gas-phase dissociative ionization e⁻ + ZnEtBr → ZnBr⁺ + C2H5 + 2 e⁻ by B2GP-PLYP-D3(BJ)//ωB97X-D3(BJ) (remark: not checked against measurements) → thermodynamic energy threshold E_thr at 0 K 11.50 eV
AlN(0001) with NH3 adsorbed on a quarter of the first-layer Al atoms and NH2 on all the others, O atom (in C5HF6O2, which has no bond to the surface; bonded to C; accepting an H bond from N; one of 2 alike) of reacted hexafluoroacetylacetone (enol) (split into C5HF6O2 (with no bond to the surface) and H (on N)), surface coverage 1.00 nm⁻² by r²SCAN+rVV10 (remark: the slab has an unscreened polarization field; other products may be lower) → d(O–C) 1.23 angstrom, length of the hydrogen bond accepted from nitrogen, measured between H and the acceptor 2.12 angstrom, height h above the top non-H atom of the adsorbate-free slab 2.4 angstrom
clean w-ZnO(10-10), reaction HfCl3* → HfCl2* + Cl* (further dissociation; following HfCl4 → HfCl3* + Cl*; the grafted Hf is bonded to three O of the surface), surface cell area 1.34 nm² by transition-state theory on ωB97M-V//r²SCAN+rVV10 (remark: not checked against measurements) → log k (base 10, s⁻¹), 100 °C 11.8, log k (base 10, s⁻¹), 200 °C 12.0, log k (base 10, s⁻¹), 300 °C 12.1, log k (base 10, s⁻¹), 400 °C 12.2
adsorbed CO2 on Si-terminated TaSi2(10-12) by rev-vdW-DF2 (remark: the surface itself rearranges; some starts fell apart, so it may be short-lived) → change in zero-point energy upon adsorption 0 eV, net charge of the adsorbed species by Bader analysis -1.59 e, work function change upon adsorption at one adsorbate per 1.53 nm² 0.10 eV, highest harmonic wavenumber of the adsorbate 1248 cm⁻¹